Relaxed structures from a DFT study of an O vacancy near the interface of HfO2/SiO2 on Si0.75Ge0.25(001) strained to Si

They can include metastable forms and reference structures, such as a clean host or a free molecule. Learned potentials proposed many of the starting structures, and made any amorphous part.

A reaction's end (FGe22H5Hf33O129Si100), relaxed in r2SCAN:
290
Lattice="10.8885 0 0 0 10.8885 0 1.0626 -0.3853 38.1647" pbc="T T T"
O 2.798 2.822 0.075
O 8.261 8.188 0.115
Si 4.013 3.91 0.213
Si 9.436 9.313 0.192
Si 4.013 9.43 0.23
Si 1.562 1.793 0.331
Si 1.956 7.094 0.298
Si 7.168 7.021 0.39
Si 7.471 1.846 0.481
Si 9.105 3.618 0.457
Ge 2.794 0.099 1.51
Si 0.2 8.183 1.48
Si 8.483 0.101 1.62
Si 5.641 2.823 1.583
Si 3.041 5.556 1.629
Ge 5.536 8.231 1.58
Ge 10.912 2.808 1.741
Ge 8.27 5.434 1.708
Si 4.249 1.427 2.897
Si 9.761 6.843 2.929
Si 1.475 9.577 2.933
Ge 6.961 9.67 2.916
Ge 1.507 4.271 2.96
Si 6.873 4.146 3.101
Si 4.297 6.87 3.081
Si 9.724 1.352 3.151
Si 5.563 0.096 4.323
Ge 2.88 2.791 4.301
Ge 8.341 8.218 4.284
Si 2.863 8.259 4.327
Si 0.216 0.011 4.429
Si 8.297 2.77 4.389
Si 0.153 5.566 4.393
Si 5.609 5.533 4.473
Si 1.539 1.434 5.748
Si 6.918 1.424 5.698
Si 4.201 4.164 5.719
Si 9.682 4.161 5.729
Si 1.511 6.917 5.703
Si 4.231 9.614 5.714
Si 9.674 9.578 5.703
Si 6.994 6.902 5.768
Si 2.912 0.112 7.102
Ge 8.299 0.061 7.068
Ge 5.547 2.775 7.073
Si 11.047 2.8 7.096
Ge 2.849 5.539 7.09
Si 8.357 5.546 7.106
Ge 10.993 8.209 7.094
Si 5.602 8.262 7.1
Si 9.671 1.442 8.44
Ge 6.925 4.199 8.442
Ge 1.479 9.647 8.439
Si 4.228 1.442 8.523
Si 1.489 4.174 8.483
Si 4.251 6.887 8.459
Si 9.667 6.865 8.538
Si 6.946 9.607 8.493
Si 10.973 0.087 9.822
Ge 8.29 2.79 9.831
Si 2.888 2.866 9.84
Ge 2.86 8.243 9.82
Si 5.626 0.102 9.861
Si 5.554 5.527 9.852
Si 11.046 5.517 9.883
Si 8.293 8.249 9.866
Si 1.477 1.478 11.061
Si 4.245 9.622 11.14
Si 9.639 4.17 11.183
Si 1.519 6.885 11.245
Si 6.909 6.874 11.183
Si 9.634 9.628 11.244
Si 6.932 1.47 11.282
Si 4.241 4.194 11.297
Ge 2.888 0.177 12.409
Ge 10.979 2.738 12.48
Si 8.271 0.105 12.633
Ge 8.272 5.52 12.579
Ge 5.5 8.204 12.553
Si 11.041 8.266 12.564
Si 5.604 2.831 12.701
Si 2.912 5.609 12.654
Ge 1.45 4.188 13.83
Si 1.58 9.672 13.781
Si 9.657 6.937 13.912
Si 4.195 1.427 13.974
Si 9.689 1.388 13.99
Ge 6.813 9.65 13.96
Si 6.953 4.189 14.111
Si 4.196 6.949 14.159
Si 2.561 2.607 15.137
Si 0.487 0.262 15.207
Si 10.793 5.337 15.178
Si 8.101 8.127 15.176
Si 3.193 8.834 15.245
Si 8.659 3.028 15.286
Si 4.975 10.497 15.254
Si 5.903 5.883 15.43
O 1.493 1.478 15.662
O 9.727 4.2 15.754
O 7.047 7.004 15.774
H 8.779 8.931 16.207
H 0.643 5.95 16.303
O 3.072 3.398 16.467
H 5.354 -0.016 16.646
O 8.21 2.214 16.636
O 11.129 10.326 16.612
O 2.394 8.691 16.707
O 5.365 5.402 16.895
Si 1.194 9.4 17.555
Si 2.709 3.361 18.04
F 8.546 7.677 17.998
Si 7.989 2.629 18.186
O 6.59 3.45 18.188
O 11.116 8.285 18.213
O 1.201 3.934 18.293
Si 5.47 4.61 18.292
O 10.242 5.835 18.381
O 2.787 1.83 18.532
O 9.364 3.382 18.654
O 3.96 4.157 18.721
Si 9.912 7.363 18.716
O 1.871 10.258 18.745
Si 10.645 4.362 18.922
O 7.702 1.354 19.121
Si 2.129 0.758 19.529
O 6.05 5.525 19.502
O 0.687 1.384 20
O 6.929 9.929 20.191
O 9.538 7.653 20.252
Si 7.75 0.429 20.445
O 10.814 4.526 20.512
O 9.356 0.183 20.716
O 3.063 0.54 20.823
Si 6.431 5.105 21.025
Si 10.632 1.006 21.244
O 7.893 4.48 21.327
Hf 6.07 8.669 21.454
O 5.282 4.097 21.602
O 7.199 1.126 21.795
O 3.193 5.711 21.839
O 6.41 6.541 21.773
Si 9.343 7.946 21.803
O 4.182 8.12 21.774
Hf 9.762 4.364 22.104
O 10.159 2.311 22.162
O 2.84 3.093 22.201
Si 3.857 4.32 22.312
O 1.589 7.776 22.284
O 0.663 0.302 22.401
O 7.856 8.368 22.365
O 10.2 9.108 22.394
Si 3.056 7.198 22.466
O 9.504 6.501 22.574
Hf 3.028 1.036 22.728
O 5.581 10.066 22.768
O 11.321 4.724 23.395
Hf 0.903 9.254 23.461
O 2.839 9.967 23.451
Hf 7.57 6.532 23.613
Hf 6.61 0.756 23.656
O 4.814 1.706 23.689
O 1.698 1.836 24.001
O 3.848 4.5 23.988
O 6.468 4.876 24.028
O 3.396 7.214 24.147
Hf 10.533 1.54 24.183
O 8.477 1.89 24.218
O 8.875 4.759 24.228
O 5.896 7.51 24.307
Hf 1.893 3.82 24.45
Hf 4.532 9.187 24.431
Hf 10.438 6.021 24.909
O 11.548 7.803 24.901
O 10.795 10.612 24.933
O 8.746 7.4 25.029
O 6.325 10.08 25.084
Hf 7.515 3.503 25.233
Hf 5.037 5.813 25.178
O 3.825 0.153 25.448
O 11.027 2.999 25.506
O 6.563 1.602 25.662
O 1.382 5.44 25.685
Hf 4.523 2.073 25.863
O 5.583 3.907 26.149
O 2.751 2.976 26.152
Hf 2.192 7.254 26.261
O 3.76 8.654 26.303
O 6.719 6.191 26.509
O 3.76 5.92 26.698
O 8.684 9.722 26.706
O 9.828 5.956 26.806
Hf 6.92 10.6 26.936
Hf 8.329 7.523 27
Hf 10.592 10.378 27.006
O 1.531 0.711 27.111
O 8.009 3.685 27.119
O 1.333 9.066 27.117
Hf 3.08 10.386 27.214
O 9.968 1.391 27.258
Hf 0.982 2.646 27.404
O 4.708 0.942 27.61
O 6.549 8.795 27.749
Hf 6.531 4.866 28.088
O 9.997 7.887 28.244
O 1.973 6.844 28.297
O 7.295 1.096 28.367
O 10.415 3.86 28.403
Hf 8.908 2.445 28.588
O 2.255 3.743 28.554
O 4.913 3.692 28.719
Hf 3.425 5.409 28.722
O 8.046 6.113 28.741
Hf 9.982 5.795 28.949
O 5.246 6.379 29.028
O 10.646 10.283 29.073
Hf 0.847 8.449 29.211
O 2.791 9.637 29.167
Hf 5.609 1.859 29.373
O 0.93 1.814 29.558
O 7.313 3.409 29.596
Hf 5.789 8.301 29.579
O 5.444 10.447 29.846
O 3.75 1.467 30.113
O 11.089 6.862 30.326
Hf 2.364 2.913 30.418
O 9.283 1.827 30.483
O 2.923 5.066 30.599
O 7.404 8.15 30.554
Hf 10.901 0.432 30.799
Hf 3.676 10.336 30.764
O 9.533 4.621 30.912
O 4.463 8.44 31.116
O 11.742 9.305 31.11
O 5.844 2.472 31.425
Hf 7.919 3.194 31.589
O 1.944 0.801 31.797
O 1.042 3.638 31.846
Si 10.563 4.456 32.135
Si 7.705 8.347 32.129
O 7.061 4.89 32.235
O 3.477 3.32 32.287
Hf 11.145 7.805 32.347
O 2.385 7.165 32.447
O 9.156 7.771 32.412
O 9.87 0.061 32.489
O 7.458 9.896 32.495
Si 4.825 2.55 32.694
Hf 2.497 5.136 32.658
O 7.775 1.652 32.816
O 11.22 5.752 32.827
O 6.485 7.54 32.937
O 3.205 9.785 32.906
Si 8.389 0.199 33.112
O 4.261 1.055 33.053
O 4.708 5.889 33.129
Si 2.739 0.424 33.187
O 9.716 3.542 33.219
Hf 4.049 7.896 33.154
Si 6.358 5.886 33.258
O 5.436 3.282 34.016
O 11.189 8.704 34.11
O 1.908 0.742 34.493
O 2.413 5.155 34.619
O 8.221 0.021 34.734
O 7.17 5.787 34.667
Si 9.943 3.401 34.881
O 3.398 7.566 35.008
O 11.474 2.856 35.199
O 8.749 2.477 35.422
O 9.617 4.885 35.418
O 9.24 7.444 35.398
O 3.459 2.524 35.477
Si 5.084 2.782 35.542
Si 10.734 8.123 35.535
Si 1.925 1.948 35.588
Si 8.472 6.034 35.615
Si 2.408 6.415 35.627
Si 7.763 1.211 35.725
O 6.151 1.542 35.694
O 11.793 6.959 35.907
O 5.413 3.804 36.769
O 10.783 9.221 36.76
O 1.818 1.278 37.054
O 2.808 5.844 37.098
O 7.848 5.977 37.112
O 8.088 0.756 37.229
H 5.714 9.61 37.178
H 10.676 3.666 37.308
O 3.949 7.95 37.942

A reaction's end (FGe22H5Hf33O129Si100), relaxed in HSE06:
290
Lattice="10.8885 0 0 0 10.8885 0 1.0626 -0.3853 38.1647" pbc="T T T"
O 2.866 2.746 0.111
Si 4.066 3.846 0.243
O 8.34 8.121 0.163
Si 9.499 9.258 0.222
Si 1.617 1.733 0.347
Si 2.022 7.058 0.303
Si 4.095 9.384 0.311
Si 7.226 6.974 0.425
Si 7.516 1.791 0.512
Si 9.155 3.555 0.521
Si 0.271 8.13 1.523
Ge 2.85 0.048 1.574
Si 5.696 2.765 1.638
Si 3.089 5.498 1.649
Si 8.535 0.038 1.654
Ge 5.612 8.171 1.661
Ge 0.088 2.74 1.787
Ge 8.323 5.38 1.762
Si 4.321 1.364 2.969
Ge 1.583 4.201 3.015
Si 9.838 6.778 2.986
Si 1.544 9.509 2.999
Ge 7.048 9.603 2.999
Si 4.357 6.788 3.132
Si 9.789 1.276 3.196
Si 6.938 4.079 3.164
Si 5.642 0.031 4.402
Ge 2.958 2.728 4.383
Si 8.374 2.701 4.449
Ge 8.434 8.148 4.376
Si 2.941 8.187 4.393
Si 0.23 5.495 4.459
Si 5.675 5.462 4.541
Si 0.285 10.832 4.495
Si 1.617 1.355 5.83
Si 7.008 1.356 5.779
Si 4.287 4.095 5.813
Si 9.765 4.08 5.804
Si 1.598 6.841 5.778
Si 4.316 9.534 5.795
Si 9.774 9.51 5.803
Si 7.071 6.816 5.853
Si 2.998 0.031 7.19
Ge 8.391 -0.005 7.167
Si 0.241 2.719 7.189
Ge 5.645 2.708 7.169
Ge 2.939 5.474 7.192
Si 8.444 5.457 7.199
Ge 0.216 8.136 7.197
Si 5.69 8.184 7.195
Si 4.328 1.359 8.61
Si 9.774 1.358 8.564
Si 1.576 4.093 8.576
Ge 7.036 4.101 8.574
Si 4.356 6.806 8.58
Si 9.76 6.786 8.625
Si 7.047 9.522 8.591
Ge 1.61 9.552 8.574
Si 11.07 -0.022 9.943
Si 2.987 2.784 9.924
Si 5.733 0.022 9.955
Ge 8.396 2.686 9.996
Si 11.134 5.441 9.978
Si 5.676 5.455 9.977
Ge 3.006 8.165 9.997
Si 8.397 8.165 9.972
Si 1.59 1.381 11.144
Si 9.732 4.126 11.321
Si 7.027 6.815 11.327
Si 4.434 9.555 11.318
Si 7.038 1.315 11.444
Si 4.353 4.098 11.386
Si 1.601 6.79 11.367
Si 9.731 9.514 11.391
Ge 3.012 0.104 12.517
Ge 11.092 2.655 12.545
Si 3.038 5.53 12.733
Si 11.123 8.147 12.729
Si 8.359 -0.08 12.848
Si 5.704 2.72 12.8
Ge 8.376 5.485 12.763
Ge 5.751 8.193 12.793
Ge 1.618 4.05 13.879
Si 1.696 9.58 13.863
Si 9.796 1.305 14.047
Si 4.347 1.298 14.104
Si 7.013 4.101 14.215
Si 9.787 6.841 14.187
Si 4.301 6.918 14.216
Ge 7.125 9.436 14.469
Si 0.584 0.177 15.246
Si 2.688 2.48 15.226
Si 8.745 2.934 15.332
Si 10.973 5.156 15.251
Si 3.281 8.761 15.37
Si 5.104 10.377 15.432
Si 5.898 5.78 15.515
O 1.601 1.365 15.707
O 9.869 4.037 15.808
Si 8.38 7.769 15.906
O 7.15 6.681 16.07
H 0.86 5.734 16.367
O 3.059 3.285 16.584
O 11.191 10.262 16.642
O 8.21 2.138 16.698
H 5.291 -0.055 16.84
O 2.461 8.649 16.823
O 5.05 5.44 16.872
H 8.3 0.496 16.973
F 8.306 10.474 17.218
Si 1.223 9.352 17.629
O 6.479 3.606 17.929
Si 2.567 3.349 18.118
O 9.983 5.894 18.086
Si 7.832 2.763 18.168
O 1.054 3.973 18.238
Si 9.642 7.49 18.175
O 11.082 8.247 18.204
Si 5.278 4.649 18.252
O 9.204 3.483 18.648
O 2.619 1.862 18.722
O 3.818 4.162 18.79
Si 10.484 4.509 18.78
O 1.863 10.223 18.838
O 7.35 1.603 19.154
O 5.914 5.545 19.436
Si 1.994 0.724 19.666
O 8.924 7.755 19.664
O 11.392 1.26 20.037
O 6.573 10.124 20.107
O 10.687 4.771 20.347
Si 7.454 0.581 20.391
O 9.049 0.288 20.545
O 2.857 0.559 21.016
Si 6.339 5.187 20.956
Si 10.311 1.037 21.187
O 7.777 4.53 21.231
Si 9.146 7.99 21.268
Hf 5.945 8.821 21.427
O 5.238 4.162 21.591
O 6.322 6.668 21.636
O 10.334 8.921 21.66
O 7.024 1.217 21.8
O 3.214 5.766 21.81
O 9.982 2.427 22.027
Hf 9.676 4.481 21.953
O 4.106 8.242 22.023
O 9.252 6.587 22.143
O 7.815 8.577 22.116
O 2.815 3.153 22.321
Si 3.847 4.376 22.345
O 1.516 7.701 22.283
O 10.921 0.262 22.475
Si 2.978 7.194 22.51
O 5.357 10.274 22.722
Hf 3.093 1.033 22.922
Hf 11.521 9.226 23.232
O 11.239 4.818 23.284
Hf 7.544 6.655 23.44
O 2.523 9.961 23.423
Hf 6.532 0.856 23.682
O 4.847 1.948 23.726
O 1.525 1.817 23.837
O 3.797 4.614 23.996
O 6.437 5.033 23.963
Hf 10.383 1.545 24.089
O 8.359 2 24.148
O 8.818 4.886 24.066
O 3.309 7.22 24.182
O 5.843 7.624 24.176
Hf 1.798 3.83 24.31
Hf 4.394 9.199 24.262
O 11.417 7.833 24.785
Hf 10.386 6.038 24.87
O 8.688 7.449 24.911
O 10.593 10.618 24.879
O 6.174 10.16 25.042
Hf 5.008 5.933 25.128
O 3.665 0.335 25.198
Hf 7.46 3.625 25.152
O 10.966 3.069 25.397
O 1.337 5.489 25.593
O 6.536 1.687 25.677
Hf 4.5 2.197 25.851
O 2.67 3.006 26.024
O 5.546 4.018 26.065
Hf 2.115 7.321 26.143
O 3.669 8.777 26.163
O 6.662 6.276 26.473
O 3.717 6.036 26.647
O 9.746 6.003 26.744
O 8.57 9.772 26.665
Hf 6.783 -0.243 26.903
Hf 8.265 7.586 26.918
Hf 10.491 10.432 26.928
O 1.423 0.777 27.003
O 7.949 3.759 27.049
O 1.242 9.122 27.011
Hf 2.983 10.472 27.049
O 9.899 1.461 27.19
Hf 0.903 2.715 27.299
O 4.657 0.892 27.485
O 6.474 8.822 27.709
Hf 6.478 4.922 28.039
O 1.901 6.901 28.203
O 9.94 7.936 28.162
O 7.228 1.143 28.326
O 10.353 3.92 28.343
Hf 8.839 2.503 28.522
O 2.214 3.786 28.459
O 4.882 3.674 28.606
Hf 3.34 5.476 28.63
O 7.991 6.177 28.69
Hf 9.924 5.865 28.889
O 5.184 6.397 28.988
O 2.741 9.715 29.012
O 10.594 10.329 29.014
Hf 11.687 8.513 29.118
Hf 5.568 1.883 29.35
O 0.899 1.873 29.509
Hf 5.747 8.332 29.542
O 7.271 3.472 29.556
O 5.374 10.48 29.79
O 3.706 1.506 30.046
Hf 2.337 2.974 30.346
O 11.033 6.941 30.256
O 9.24 1.869 30.408
O 2.87 5.107 30.518
O 7.356 8.219 30.531
Hf 10.87 0.487 30.725
Hf 3.578 10.361 30.665
O 9.526 4.639 30.913
O 4.391 8.481 31.044
O 0.887 9.357 31.027
O 5.839 2.49 31.394
Hf 7.91 3.239 31.546
O 1.928 0.842 31.753
O 1.054 3.684 31.815
Si 10.572 4.489 32.124
Si 7.701 8.413 32.094
O 3.504 3.392 32.206
O 7.065 4.919 32.248
O 9.161 7.854 32.349
Hf 11.149 7.865 32.293
O 9.867 0.098 32.424
O 2.389 7.212 32.412
O 7.454 9.956 32.478
Hf 2.506 5.186 32.607
Si 4.817 2.597 32.666
O 7.808 1.71 32.787
O 11.232 5.81 32.76
O 3.2 9.839 32.848
O 6.501 7.591 32.915
O 4.234 1.121 33.03
Si 8.403 0.25 33.081
Si 2.729 0.472 33.141
O 4.729 5.954 33.1
Hf 4.047 7.952 33.115
O 9.779 3.579 33.242
Si 6.376 5.942 33.254
O 5.419 3.3 34.008
O 11.18 8.7 34.094
O 1.916 0.78 34.464
O 2.44 5.199 34.569
O 8.267 0.064 34.704
O 7.187 5.845 34.668
Si 9.989 3.423 34.899
O 3.416 7.608 34.971
O 11.514 2.874 35.249
O 8.803 2.488 35.43
O 9.629 4.896 35.441
O 9.264 7.451 35.416
O 3.49 2.518 35.5
Si 5.114 2.775 35.539
Si 10.76 8.122 35.531
Si 1.959 1.941 35.604
Si 8.487 6.049 35.632
Si 2.447 6.443 35.597
Si 7.814 1.229 35.723
O 6.203 1.554 35.662
O 11.829 6.966 35.883
O 5.45 3.756 36.799
O 10.823 9.184 36.789
O 1.881 1.24 37.061
O 2.86 5.874 37.066
O 7.877 5.978 37.133
O 8.125 0.77 37.23
H 5.815 9.575 37.274
H 10.705 3.605 37.365
O 4.043 7.907 37.996

A reaction's end (FGe22H5Hf33O129Si100), relaxed in HSE06:
290
Lattice="10.8885 0 0 0 10.8885 0 1.0626 -0.3853 38.1647" pbc="T T T"
O 2.812 2.806 0.103
O 8.278 8.178 0.144
Si 4.022 3.895 0.229
Si 9.45 9.301 0.206
Si 4.027 9.424 0.241
Si 1.576 1.778 0.348
Si 1.971 7.093 0.302
Si 7.181 7.015 0.405
Si 7.477 1.837 0.501
Si 9.108 3.603 0.478
Ge 2.809 0.089 1.527
Si 0.217 8.175 1.491
Si 8.497 0.091 1.628
Si 5.651 2.817 1.602
Si 3.054 5.551 1.632
Ge 5.547 8.224 1.593
Ge 8.282 5.425 1.724
Ge 10.922 2.799 1.752
Si 4.265 1.419 2.91
Si 9.779 6.834 2.936
Si 1.488 9.568 2.945
Ge 6.975 9.664 2.924
Ge 1.52 4.268 2.964
Si 6.883 4.139 3.115
Si 4.309 6.858 3.089
Si 9.736 1.34 3.159
Si 5.579 0.091 4.331
Ge 2.893 2.787 4.304
Ge 8.358 8.211 4.287
Si 2.879 8.252 4.332
Si 0.232 0.004 4.436
Si 8.312 2.764 4.393
Si 0.168 5.56 4.399
Si 5.623 5.528 4.482
Si 6.934 1.42 5.699
Si 4.215 4.16 5.723
Si 9.698 4.155 5.73
Si 1.527 6.913 5.703
Si 4.248 9.608 5.717
Si 9.691 9.572 5.705
Si 1.555 1.43 5.751
Si 7.011 6.897 5.772
Si 2.932 0.11 7.1
Ge 8.317 0.058 7.066
Ge 5.563 2.771 7.073
Si 11.064 2.797 7.096
Ge 2.866 5.538 7.091
Si 8.376 5.542 7.106
Ge 11.012 8.205 7.094
Si 5.621 8.26 7.1
Si 9.691 1.439 8.437
Ge 6.943 4.196 8.44
Ge 1.502 9.646 8.437
Si 4.246 1.439 8.523
Si 1.505 4.172 8.48
Si 4.271 6.886 8.456
Si 9.687 6.861 8.536
Si 6.965 9.604 8.49
Si 10.994 0.086 9.815
Ge 8.309 2.785 9.827
Si 2.906 2.868 9.832
Si 5.573 5.528 9.845
Ge 2.886 8.245 9.82
Si 5.649 0.102 9.854
Si 11.067 5.515 9.878
Si 8.316 8.249 9.856
Si 1.495 1.481 11.048
Si 4.274 9.627 11.139
Si 9.658 4.17 11.174
Si 1.54 6.884 11.237
Si 6.931 6.877 11.166
Si 9.658 9.626 11.233
Si 6.951 1.466 11.28
Si 4.259 4.197 11.285
Ge 2.914 0.19 12.395
Ge 10.997 2.738 12.468
Ge 5.54 8.211 12.546
Si 8.3 0.101 12.622
Ge 8.288 5.524 12.563
Si 2.939 5.617 12.642
Si 11.062 8.264 12.552
Si 5.621 2.835 12.685
Ge 1.471 4.194 13.809
Si 1.607 9.674 13.755
Si 9.676 6.935 13.896
Si 4.218 1.441 13.964
Si 9.707 1.388 13.98
Ge 6.861 9.645 13.965
Si 6.965 4.194 14.09
Si 4.23 6.957 14.141
Si 2.576 2.617 15.125
Si 0.516 0.263 15.177
Si 10.803 5.329 15.156
Si 8.13 8.102 15.191
Si 3.243 8.854 15.203
Si 5.014 10.51 15.223
Si 8.661 3.029 15.264
Si 5.92 5.881 15.425
O 1.514 1.479 15.627
O 9.735 4.192 15.719
O 7.078 6.978 15.782
H 0.637 5.937 16.291
H 8.806 8.845 16.266
O 3.043 3.42 16.462
H 5.37 -0.016 16.625
O 8.177 2.239 16.615
O 11.17 10.323 16.577
O 2.482 8.743 16.679
O 5.367 5.413 16.889
Si 1.261 9.419 17.513
Si 2.672 3.406 18.031
O 11.221 8.257 18.125
Si 7.958 2.651 18.163
O 6.556 3.462 18.192
F 8.612 7.865 18.241
O 1.168 3.989 18.285
Si 5.449 4.631 18.29
O 10.197 5.879 18.357
O 2.727 1.884 18.537
O 9.318 3.431 18.618
O 3.931 4.198 18.703
O 1.893 10.288 18.716
Si 10.029 7.417 18.763
Si 10.6 4.406 18.895
O 7.697 1.388 19.117
Si 2.092 0.786 19.514
O 6.036 5.542 19.506
O 0.626 1.35 19.981
O 6.845 9.97 20.142
O 9.946 7.687 20.338
Si 7.698 0.434 20.422
O 10.73 4.542 20.486
O 9.296 0.153 20.711
O 3.027 0.604 20.807
Si 6.292 5.185 21.066
Si 10.57 0.987 21.226
Hf 5.97 8.669 21.359
O 7.802 4.777 21.517
O 4.044 8.225 21.496
O 5.197 4.092 21.576
O 7.15 1.125 21.777
O 3.132 5.777 21.794
Si 9.439 7.92 21.824
O 6.034 6.562 21.857
O 7.837 8.112 22.042
O 10.1 2.304 22.128
Hf 9.743 4.367 22.118
O 1.529 7.86 22.238
O 2.787 3.163 22.274
Si 3.796 4.404 22.313
Si 3.022 7.304 22.345
O 11.476 0.284 22.387
O 9.617 6.501 22.647
O 10.036 9.124 22.626
Hf 3.008 1.065 22.713
O 5.618 9.98 22.773
O 11.288 4.667 23.378
O 2.842 10.023 23.448
Hf 7.54 6.475 23.48
Hf 0.883 9.282 23.481
Hf 6.598 0.739 23.649
O 4.784 1.662 23.689
O 1.661 1.824 23.971
O 3.816 4.6 23.975
O 3.419 7.348 24.005
O 6.451 4.861 24.053
Hf 10.511 1.543 24.167
O 8.446 1.866 24.21
O 8.859 4.714 24.195
O 5.928 7.494 24.345
Hf 1.893 3.812 24.43
Hf 4.523 9.198 24.46
Hf 10.407 6.029 24.852
O 11.529 7.817 24.907
O 10.808 -0.243 24.96
O 8.663 7.326 24.976
O 6.338 10.088 25.084
Hf 7.498 3.494 25.243
Hf 5.059 5.832 25.196
O 3.851 0.118 25.498
O 11.023 2.976 25.503
O 6.544 1.604 25.648
O 1.36 5.453 25.623
Hf 4.517 2.054 25.887
O 2.74 2.961 26.119
O 5.565 3.898 26.16
Hf 2.148 7.242 26.277
O 3.718 8.627 26.3
O 6.689 6.179 26.56
O 3.723 5.929 26.681
O 8.691 9.695 26.69
O 9.811 5.966 26.769
Hf 6.94 10.589 26.933
Hf 8.317 7.487 26.96
Hf 10.588 10.377 27.017
O 1.536 0.7 27.136
O 7.988 3.672 27.132
O 1.321 9.064 27.14
Hf 3.07 10.363 27.244
O 9.967 1.385 27.282
Hf 0.97 2.632 27.397
O 4.689 0.958 27.635
O 6.54 8.807 27.756
Hf 6.528 4.855 28.118
O 9.993 7.867 28.233
O 1.926 6.812 28.29
O 7.289 1.094 28.361
O 10.41 3.857 28.391
O 2.259 3.717 28.54
Hf 8.902 2.445 28.603
O 4.909 3.693 28.749
Hf 3.414 5.394 28.71
O 8.053 6.101 28.741
Hf 9.987 5.801 28.928
O 5.222 6.381 29.035
O 10.636 10.27 29.082
Hf 0.826 8.442 29.219
O 2.793 9.608 29.188
Hf 5.604 1.842 29.387
O 0.918 1.812 29.58
O 7.308 3.391 29.615
Hf 5.789 8.3 29.586
O 5.434 10.443 29.849
O 3.748 1.458 30.134
O 11.065 6.86 30.331
Hf 2.361 2.909 30.417
O 9.267 1.806 30.489
O 2.891 5.055 30.583
O 7.398 8.156 30.569
Hf 10.891 0.422 30.81
Hf 3.673 10.332 30.781
O 9.543 4.586 30.93
O 4.479 8.449 31.135
O 11.722 9.295 31.116
O 5.853 2.448 31.445
Hf 7.923 3.181 31.607
O 1.94 0.777 31.81
O 1.057 3.625 31.864
Si 10.576 4.435 32.148
Si 7.709 8.345 32.14
O 3.495 3.329 32.271
O 7.068 4.875 32.262
O 9.157 7.77 32.419
Hf 11.142 7.792 32.355
O 9.872 0.057 32.503
O 2.397 7.16 32.45
O 7.466 9.891 32.517
Si 4.823 2.544 32.701
Hf 2.505 5.134 32.657
O 7.79 1.646 32.839
O 11.233 5.74 32.819
O 6.497 7.533 32.949
O 3.215 9.782 32.918
Si 8.396 0.192 33.131
O 4.246 1.058 33.062
O 4.723 5.891 33.141
Si 2.735 0.415 33.2
O 9.743 3.531 33.247
Hf 4.059 7.89 33.163
Si 6.371 5.883 33.275
O 5.424 3.268 34.029
O 11.187 8.683 34.121
O 1.909 0.736 34.507
O 2.42 5.163 34.617
O 7.18 5.79 34.684
O 8.228 0.014 34.752
Si 9.959 3.389 34.906
O 3.409 7.566 35.015
O 11.487 2.846 35.236
O 8.771 2.458 35.441
O 9.616 4.868 35.442
O 9.256 7.427 35.419
O 3.466 2.504 35.5
Si 10.745 8.111 35.549
Si 1.935 1.93 35.61
Si 5.089 2.765 35.554
Si 8.48 6.024 35.634
Si 2.423 6.415 35.631
Si 7.775 1.204 35.74
O 6.165 1.535 35.699
O 11.81 6.957 35.92
O 5.419 3.779 36.786
O 10.793 9.205 36.776
O 1.839 1.253 37.072
O 2.823 5.849 37.101
O 7.857 5.975 37.129
O 8.086 0.76 37.249
H 5.729 9.606 37.191
H 10.667 3.649 37.326
O 3.962 7.95 37.956
